Computed values

We ran N12 on PdPtAgAl in I4/mmm (at the lattice parameters of PdPtAgGa) and found that its density of states within about 0.2 eV of the Fermi level is 0.290 states/eV per atom.
We ran BEEF-vdW on Hf3SiC in Pm-3m and found that its density of states within about 0.2 eV of the Fermi level is 0.737 states/eV per atom.
When RuCo2Al3 in P4/mmm is calculated with PET-OMat-S (machine-learned potential), the formation energy is -0.61 eV per atom.
We ran PET-MAD-S 1.6 (machine-learned potential) on B2PAs in P-4m2 (at 8 gigapascals) and found that its mean lattice thermal conductivity at 300 K is 459.5 W/(m K), its lattice thermal conductivity across the c axis at 300 K is 493.5 W/(m K), its lattice thermal conductivity along the c axis at 300 K is 391.6 W/(m K) and its mean lattice thermal conductivity at 300 K with a single isotope of each element is 494.7 W/(m K).